{"compound": "CH₃O adsorbed on ethylbenzene-precovered Mo(321) (1.2 PhEt/nm²)", "system": "1.67 nm² cell, PhEt: ethylbenzene", "method": "optB88-vdW//rev-vdW-DF2", "remark": "the same calculation in rev-vdW-DF2 missed its lab check on clean surfaces; the clean surface's cell may differ in width", "change in adsorption energy relative to the clean surface (positive = weaker binding) [eV]": 0.00}
{"compound": "wurtzite AlN", "space_group": "P63mc", "system": "Cr on Al's site, neutral, 3 unpaired electrons", "method": "r²SCAN + T-matrix", "remark": "not checked against measurements; leaves out scattering by the defect's spin or reorientation", "frequency of the lowest phonon-scattering resonance, sharp or broad, determined from scattering phase shifts [THz]": 4.6}